compound & system & functional & remark & φ$_{Bn}$ at the interface where P points from the electrode into the film [eV] & E$_C$ − E$_F$ at the interface that the polarisation points towards [eV] & p-type Schottky barrier with polarisation pointing away from the interface [eV] & depth of the valence-band maximum below the electrode Fermi level (P toward the interface) [eV] \\
\hline
a shorted capacitor of wurtzite Al0.67Sc0.33N (0001) between Pt(111) electrodes & 8 cation planes thick, ordered alloy with zigzag chains of the rarer cation, fcc Pt strained to fit the film, abrupt single-domain model, with Hf in place of all the outermost cations at its top interface, polarized away from the top interface & PBEsol on r²SCAN+rVV10 geometries & the same calculation in HSE06 missed its lab check & 2.13 & 1.60 & 0.38 & 0.91 \\
wurtzite Al$_{0.67}$Sc$_{0.33}$N(0001) film sandwiched between Ti-terminated TiN(111) electrodes under short-circuit conditions & 8 cation planes thick, ordered alloy with zigzag chains of the rarer cation, rock-salt TiN strained to fit the film, single domain, with Al in place of the metal of the electrode's first plane at its top interface, polarized away from the top interface & HSE06 band edges on the r²SCAN+rVV10 line-up & this method missed its lab check; the electrode is strained by up to 5.6%; an interface reacted & 0.92 & 2.05 & 3.29 & 2.15 \\
a shorted capacitor of polar (Pca21) Hf0.5Zr0.5O2 (001) between N-ended TiN(111) electrodes & 8 cation planes thick, ordered alloy, rock-salt TiN strained to fit the film, abrupt single-domain model, polarization counted from cubic fluorite, with 1/2 O added and 1/2 H added for each outermost cation at its top interface, polarized away from the top interface & TASK on r²SCAN+rVV10 geometries & the same calculation in HSE06 missed its lab check; an electrode reconstructed & 3.77 & 4.93 & 1.62 & 0.46 \\
short-circuited Ru(0001)/Hf$_{0.5}$Zr$_{0.5}$O$_2$(111)/Ru(0001) capacitor with a polar Pca2_1 film & 6 cation planes thick, ordered alloy, hcp Ru strained to fit the film, abrupt single-domain model, polarization counted from cubic fluorite, with Pt in place of the metal of the electrode's first plane at its top interface, polarized toward the top interface & PBEsol with a finer k-mesh on r²SCAN+rVV10 geometries & the same calculation in HSE06 missed its lab check & 1.56 & 1.84 & 2.46 & 2.18 \\
metal-ferroelectric-metal stack of (001)-oriented Pca2_1 Hf$_{0.5}$Zr$_{0.5}$O$_2$ and Si-terminated CoSi$_2$(001) at zero bias & 8 cation planes thick, ordered alloy, fluorite-type CoSi2 strained to fit the film, abrupt single-domain model, polarization counted from cubic fluorite, with 1/2 F added for each outermost cation at its top interface, polarized away from the top interface & r²SCAN+rVV10 & the same calculation in HSE06 missed its lab check; the electrode is strained by up to 5.1%; an electrode reconstructed & 1.55 & 1.56 & 3.03 & 3.02 \\
short-circuited TiN(111)/ZrO$_2$(001)/TiN(111) capacitor with a polar Pca2_1 film and Ti-terminated electrodes & 8 cation planes thick, rock-salt TiN strained to fit the film, abrupt single-domain model, polarization counted from cubic fluorite, with 1 O added for each outermost cation at its top interface, polarized toward the top interface & HSE06 band edges on the r²SCAN+rVV10 line-up & this method missed its lab check & 1.38 & 1.58 & 4.21 & 4.02 \\
ferroelectric orthorhombic (Pca2_1) Hf$_{0.5}$Zr$_{0.5}$O$_2$(111) sandwiched between short-circuited Pt(111) electrodes & 6 cation planes thick, ordered alloy, fcc Pt strained to fit the film, abrupt single-domain model, polarization counted from cubic fluorite, with 1/2 H added for each outermost cation at its top interface, polarized toward the top interface & LDA on r²SCAN+rVV10 geometries & the same calculation in HSE06 missed its lab check; an electrode reconstructed & 2.04 & 1.83 & 1.93 & 2.14 \\
a shorted capacitor of wurtzite Al0.67Sc0.33N (0001) between Mo(110) electrodes & 8 cation planes thick, ordered alloy with zigzag chains of the rarer cation, bcc Mo strained to fit the film, abrupt single-domain model, with 1/3 N added for each outermost cation at its top interface, polarized toward the top interface & TASK on r²SCAN+rVV10 geometries & the same calculation in HSE06 missed its lab check & 1.38 & 1.94 & 2.62 & 2.05 \\